At the AM05 level, Al2PN (P4/mmm) shows a cell volume per atom of 12.4 Å³/atom.